CsBiTe2 [R3m]
functional: LDA
calculated direct gap E_g,dir: 1.114 eV